Computed values

NaCl-type HfC, Na_{Hf}, sublattice concentration 1/16 by PBEsol => electronic density of states near the Fermi level (within about 0.4 eV) 0.256 states/eV per atom
Y3Sn7 [Cmmm, #65], neutral V_{Sn} (site 2 of 4), periodic cell with 30 atoms by r²SCAN => electronic density of states near the Fermi level (within about 0.4 eV) 0.425 states/eV per atom
Hf3PtS4Te4 [P2/m, #10], neutral S_{i}, periodic cell with 24 atoms by r2SCAN+D3(BJ) => electronic density of states near the Fermi level (within about 0.4 eV) 0.237 states/eV per atom
Mn2Co4AlGe [R-3m, #166] by r2SCAN+rVV10 => electronic density of states near the Fermi level (within about 0.4 eV) 0.486 states/eV per atom, spin polarization near EF 45.01 %, largest on-site spin moment 3.050 Bohr magnetons
Pd2O3 [Cmmm, #65], neutral Pd_{i}, periodic cell with 30 atoms by r²SCAN (remark: doubtful: the cells may differ in a second way, such as a distortion that only some of them made, so their differences needn't come from the stated change) => electronic density of states near the Fermi level (within about 0.4 eV) 0.352 states/eV per atom
Mn [P63/mmc, #194] by r²SCAN => electronic density of states near the Fermi level (within about 0.4 eV) 1.252 states/eV per atom
TiIrGe [Pnma, #62], neutral V_{Ti}, periodic cell with 24 atoms by HISS => electronic density of states near the Fermi level (within about 0.4 eV) 0.302 states/eV per atom
Ti2Ni3CuAl2 [P3m1, #156] by HISS => electronic density of states near the Fermi level (within about 0.4 eV) 0.331 states/eV per atom
Ta2IrAl3 [P63/mmc, #194] by HSE06 => electronic density of states near the Fermi level (within about 0.4 eV) 0.406 states/eV per atom
Al4N2PAs [R3m], Hg substituting for Al (site 4 of 4), 1 in 16 by revTPSS => electronic density of states near the Fermi level (within about 0.4 eV) 0.099 states/eV per atom
Co3AlSi5 [C2/c, #15] by LDA => electronic density of states near the Fermi level (within about 0.4 eV) 0.491 states/eV per atom
Ba2CaAu [R3m, #160], Rb_{Ba} (12-fold site), dopant: Rb, 12.5% by r²SCAN => electronic density of states near the Fermi level (within about 0.4 eV) 1.029 states/eV per atom